Calculated properties

1. Ir-Rh-Pt compound IrRhPt10 (C2/m), ε_biax = +4.5% in the (001) plane: PET-MAD-S 1.6 (machine-learned potential) (remark: without LO-TO splitting) highest-frequency Γ mode without LO–TO splitting 183 1/cm
2. Li7O2Cl3 (I4/mmm): vdW-DF3-opt1 minimum optical phonon frequency ω_min at the Γ point (imaginary modes negative) 107.8 1/cm
3. YCuSSe (Cmm2): r2SCAN meta-GGA (remark: without LO-TO splitting) highest-frequency Γ mode without LO–TO splitting 333 1/cm
4. Mg2HgZn5Te8 (P3m1): SG4 ΔHf -0.40 eV per atom
5. Ag4CuAu3As4 (I-42m): HSE06 hybrid DFT minimum optical phonon frequency ω_min at the Γ point (imaginary modes negative) 26.91 1/cm
6. antiperovskite Sr3SnO (Pm-3m): r2SCAN meta-GGA lattice parameter a 5.147 Å, D_calc 4.843 g/cc, mean nearest-neighbor separation 2.786 Å, minimum first-shell distance around O 2.573 Å, longest O–X distance (X = first-shell neighbor) 2.573 Å; vs experimental value: a = 5.12 Å (perovskite type, X-ray diffraction), density 4.78 g/cm³ (perovskite type)
7. Ba2GeSe4 (Ama2), ε_biax = -2.4% in the (001) plane: OFR2 computed direct band gap 1.997 eV
8. Ba-Sr-La compound BaSr2La (P4/mmm): BLYP (remark: doubtful: it relaxed to a cell whose proportions differ from the given one's by over 8%) computed band-gap energy 0.00 eV